Task: estimate the GGA-PBEsol result for Ag2 Ca2 Pb1 Sn3 (Cm) (under 0.5 GPa pressure).
Answer: mean density of states in a window of roughly ±0.2 eV centred on E_F 0.345 states/eV per atom, shear modulus (VRH average) 18.36 GPa, VRH Young's modulus 49.72 GPa, ν_VRH 0.354, polycrystalline longitudinal sound velocity 3.347 km/s and polycrystalline transverse sound velocity 1.590 km/s

Q: What does HSE give for Ca1 Pd2 Pt1 (P4/mmm)?
A: The mean density of states in a window of roughly ±0.2 eV centred on E_F is 0.445 states/eV per atom, the mean magnitude of the group velocity on the Fermi surface is 5.380 10⁵ m/s, the shear modulus (VRH average) is 44.88 GPa, the VRH Young's modulus is 119.5 GPa, the elastic stiffness constant C11 is 155.8 GPa and the elastic stiffness constant C12 is 99.06 GPa.

Task: estimate the GGA-PBEsol result for NbSn (Pm-3m).
Answer: mean density of states in a window of roughly ±0.2 eV centred on E_F 0.848 states/eV per atom, mean magnitude of the group velocity on the Fermi surface 4.660 10⁵ m/s and total energy with respect to the I4/mmm structure 113.5 meV per atom

Q: What does GGA-PBEsol give for PtPd2Tl (P4/mmm) (+1.6% biaxial strain in the (001) plane, other dimensions held)?
A: The mean density of states in a window of roughly ±0.2 eV centred on E_F is 0.892 states/eV per atom, the mean magnitude of the group velocity on the Fermi surface is 3.268 10⁵ m/s, the strain energy E_s is 7.923 meV per atom and the average of the two in-plane principal stresses (tension taken as positive) is 5.486 GPa.